An In atom (with a share of the trapped electrons; neighbours O at 2.11, 2.26, 2.26 and 2.30 Å; nearest metal Zn at 2.55 Å; 1.87 Å from the defect) at an O vacancy holding one H (charge -1; as H on metal; the missing O was bonded to 3 In and 1 Zn; nearest metals Zn at 1.6 Å, In at 1.9 Å, In at 2.4 Å, In at 2.4 Å and Ga at 3.5 Å) in amorphous-phase InGaZnO4 was studied in r²SCAN (remark: not checked against measurements; a learned potential made the glass; metals trap two of the electrons, and in HSE06 such forms are almost never as stable as charge +1; without the cell's charged background, about 0.2 eV higher per unit of positive charge; with the core hole its sign may differ), where its ΔEB(In 1s, initial state) with respect to the pristine-film In average equals -0.01 eV and its ΔEB(In 1s, initial state) with respect to the same site in the defect-free cell equals -0.15 eV.